Simulation summary

We ran HSE06 on Co2Fe7 (space group P-31m) and found that its calculated bandgap energy is 0.00 eV. When indium(II) sulfide (space group R-3m) ((0001) biaxial strain, ε = -2%) is calculated with HSE06+D3(BJ), the calculated bandgap energy is 2.04 eV. Experiment gives unstrained InS (orthorhombic, Pnnm) a band gap of 1.9 eV. When Tl2SCl4IBr (space group I4mm) is calculated with LDA (remark: without LO-TO splitting), the ω_max(Γ) is 342 cm⁻¹. When HfRhPt (space group Imm2) is calculated with PBEsol, the compression modulus is 211 GPa. When Zr2N2Te (space group P6_3/mmc) is calculated with r²SCAN, the lowest zone-center optical phonon frequency (negative if imaginary) is 67.85 cm⁻¹. When RuNi2Ga3 (space group P4/mmm) is calculated with AM05 (remark: doubtful: it includes the strain energy of another functional's geometry), the formation enthalpy is -0.41 eV/atom. When InBiO2 (space group P63/mmc) is calculated with r²SCAN, the calculated bandgap energy is 0.00 eV. We ran HSE06 on Pd7Co (space group Fm-3m) and found that its electronic DOS in a window of about ±0.2 eV centered on the Fermi energy is 0.485 states/eV per atom, its spin polarization P close to the Fermi level is -67.28 % and its largest on-site spin moment is 2.586 μB. When TlErTe2 (space group R-3m) is calculated with PBEsol (remark: not the ground state; doubtful), the a is 4.389 Å and the lattice parameter c is 23.43 Å. Experiment gives it a = 4.43, c = 24.24 Å (α-NaFeO2 type). When Ba2ScRuO6 (space group Fm-3m) is calculated with r²SCAN (remark: not the ground state; without LO-TO splitting), the ω_max(Γ) is 758 cm⁻¹. When HgAlTlSnBr4 (space group Cm) is calculated with HSE06, the formation enthalpy is -0.63 eV/atom. When In5GaAs3PSb2 (space group P1) ((010) biaxial strain, ε = -2.4%) is calculated with PET-MAD-S 1.6 (machine-learned potential), the lowest zone-center optical phonon frequency (negative if imaginary) is 42.81 cm⁻¹.